A substitutional Ca impurity at the Ga site adjacent to H in an interstitial position in GaN (charge +1, spin 1/2, about C1 symmetry, nucleus: Ga with 4 N at 1.93 to 1.95 Å, 4.69 Å from the atom with the most spin) was studied in r²SCAN on HSE06 geometries (remark: the sign means little, as η is near 1), where its ⁶⁹Ga quadrupole coupling constant equals -5.03 MHz. A substitutional Sn impurity at the Ga site adjacent to a native O interstitial in monoclinic Ga2O3 (charge 0, spin 1/2, on the Ga site with 6 O at a mean 2.00 Å, about C1 symmetry, nucleus: Ga with 6 O at 1.93 to 2.10 Å, 2.77 Å from the atom with the most spin) was studied in r²SCAN on HSE06 geometries (remark: this charge is never the stable one), where its ⁶⁹Ga quadrupole coupling constant equals 15.0 MHz and its spin-up minus spin-down electron count in the atom's Voronoi cell equals -0.003 electrons.